Within DFT (r2SCAN), a N dopant on a S site (N_S) in rhombohedral LaCu₃S₃ in R3̄ (1 in 12) is found to have an a-axis length of 6.684 Å, a unit-cell parameter c of 19.99 Å, a doped-site bond distance d_avg, averaged over the 4 nearest neighbours of 2.079 Å and a lattice volume change on a per-atom basis of -1.578 %. Within WC, a Ga dopant on a Ni site (Ga_Ni) in rhombohedral Ba₃NiO₄ in R3̄c (1 in 4) (remark: doubtful: it includes the strain energy of another functional's geometry) is found to have a ΔE_sub of -1.32 eV.